At the r²SCAN+rVV10 level, C10H22Br2N4O2 (P-1, no. 2) shows an energy separation ΔE to the next valence band of 0.01 eV. According to r²SCAN+rVV10, C8H5ClN4 (P-1) has an energy separation ΔE to the next valence band of 0.16 eV. At the DFT-r2SCAN level, RbIn3Cr2O8(OH)6 (R-3m, no. 166) shows an energy separation ΔE to the next valence band of 0.13 eV. At the r²SCAN+rVV10 level, Ba2TiSe4 (Pnma, no. 62) shows an energy separation ΔE to the next valence band of 0.01 eV. At the r²SCAN+rVV10 level, thallium(I) sulfide (Tl2S) (P31m, no. 157) shows an energy separation ΔE to the next valence band of 0.00 eV. According to r²SCAN+rVV10, Sr3P4 (Fdd2, no. 43) has an energy separation ΔE to the next valence band of 0.00 eV. At the r²SCAN+rVV10 level, Cs2Sc2TeSe3 (P3m1, no. 156) shows an energy separation ΔE to the next valence band of 0.00 eV. At the r²SCAN+rVV10 level, Ba3Sr3As4P2 (P-62m, no. 189) shows an energy separation ΔE to the next valence band of 0.00 eV.